DFT results

TiN(100) slab, N/Ti-terminated, with adsorbed atomic C; rev-vdW-DF2; nearest surface N distance from adsorbate C: 1.31 Å; nearest surface Ti distance from adsorbate C: 2.49 Å
CHCHC adsorbed on N-terminated ε-TaN(10-11); rev-vdW-DF2; nearest surface N distance from adsorbate C: 1.45 Å; nearest surface Ta distance from adsorbate C: 2.07 Å; length of the longest C-C bond within the adsorbed species: 1.49 Å; C-H bond length of the adsorbed species: 1.10 Å